PuHS (P-6m2); HSE06 hybrid DFT; calculated VBM–CBM gap 1.09 eV
hexagonal NaBeAs (P6_3/mmc, No. 194); HSE06 hybrid DFT; calculated VBM–CBM gap 1.98 eV
orthorhombic Sc3CoAg2 (Cmmm, No. 65); r2SCAN meta-GGA; calculated VBM–CBM gap 0.00 eV
hexagonal MgTi3 (P-6m2, No. 187); r2SCAN meta-GGA; calculated VBM–CBM gap 0.00 eV